DFT results

- SrAgF<sub>4</sub> (I4/mcm), using the CaAgF<sub>4</sub> cell parameters: r2SCAN+SOC DOS within ~0.4 eV of E<sub>F</sub> 0.458 states/eV per atom
- Sc4BiSb3Se4 (I4mm): PBEsol DOS within ~0.4 eV of E<sub>F</sub> 0.437 states/eV per atom, G<sub>VRH</sub> 38.44 GPa, VRH Young's modulus 94.87 GPa, maximum zone-centre phonon frequency ω<sub>max</sub> of the modelled cell 251.4 cm^-1, E<sub>mix</sub> (ref. ScSbSe and ScBiSe, both P4/nmm) 2.204 meV per atom, Poisson's ratio (Hill) 0.234
- Nb10CoRh (C2/m): PBEsol DOS within ~0.4 eV of E<sub>F</sub> 0.915 states/eV per atom
- Sr<sub>2</sub>Au<sub>3</sub>Ga (Pmm2): AM05 DOS within ~0.4 eV of E<sub>F</sub> 0.519 states/eV per atom
- Ca<sub>5</sub>NbO<sub>6</sub> (C2/m), +2.4% [100] uniaxial strain: HSE06 (remark: doubtful: this method may have relaxed the cell to another structure than the given one) DOS within ~0.4 eV of E<sub>F</sub> 0.211 states/eV per atom
- YVOSe<sub>2</sub> (C2/m): PBEsol DOS within ~0.4 eV of E<sub>F</sub> 0.584 states/eV per atom, spin polarization ratio near the Fermi energy 92.62 %, largest single-site spin moment (m<sub>max</sub>) 1.753 μ_B
- RuGe (Pm-3m): vdW-DF3-opt1 DOS within ~0.4 eV of E<sub>F</sub> 0.244 states/eV per atom
- W<sub>2</sub>TiMoSe<sub>8</sub> (Pmm2): GFN1-xTB (tight binding) (remark: doubtful: it relaxed to a cell whose proportions differ from the given one's by over 8%) DOS within ~0.4 eV of E<sub>F</sub> 0.429 states/eV per atom
- CuPSe (Pnma), using the CuPS cell parameters: r²SCAN DOS within ~0.4 eV of E<sub>F</sub> 0.170 states/eV per atom
- CuAu-I-type IrMn: PBEsol DOS within ~0.4 eV of E<sub>F</sub> 0.974 states/eV per atom, largest single-site spin moment (m<sub>max</sub>) 2.006 μ_B
- Sc2Mg (Cmcm): mBEEF DOS within ~0.4 eV of E<sub>F</sub> 1.176 states/eV per atom
- Co<sub>3</sub>Si (Pm-3m): PBEsol DOS within ~0.4 eV of E<sub>F</sub> 1.461 states/eV per atom, spin polarization ratio near the Fermi energy -25.78 %, maximum zone-centre phonon frequency ω<sub>max</sub> of the modelled cell 368.4 cm^-1, largest single-site spin moment (m<sub>max</sub>) 0.377 μ_B
- ZrTi<sub>2</sub>SSe<sub>5</sub> (Cm): optB88-vdW DOS within ~0.4 eV of E<sub>F</sub> 0.320 states/eV per atom
- TiAu<sub>2</sub> (I4/mmm): r²SCAN DOS within ~0.4 eV of E<sub>F</sub> 0.508 states/eV per atom, spin polarization ratio near the Fermi energy 42.86 %, maximum zone-centre phonon frequency ω<sub>max</sub> of the modelled cell 243.4 cm^-1, largest single-site spin moment (m<sub>max</sub>) 0.473 μ_B
- SrIrIn<sub>2</sub> (Cmcm): r2SCAN+rVV10 DOS within ~0.4 eV of E<sub>F</sub> 0.481 states/eV per atom
- Ti2WNi (Immm): optPBE-vdW DOS within ~0.4 eV of E<sub>F</sub> 0.706 states/eV per atom